First-principles data

GaVGe [P3₁12, trigonal] was studied in PET-OMat-S (machine-learned potential), where its lowest zone-centre optic mode frequency (negative when imaginary) equals 88.08 cm-1.
InAgRuMg [P4̄2m, tetragonal] was studied in MACE-MPA-0 (machine-learned potential), where its lowest zone-centre optic mode frequency (negative when imaginary) equals 52.54 cm-1.
Within MACE-MPA-0 (machine-learned potential), Sn₃NiRu₂La₃ [P6̄2m, hexagonal] is found to have a lowest zone-centre optic mode frequency (negative when imaginary) of 60.71 cm-1.
Within PBEsol, Al₂OsB₂ [P4/mbm, tetragonal] is found to have a lowest zone-centre optic mode frequency (negative when imaginary) of 112.3 cm-1.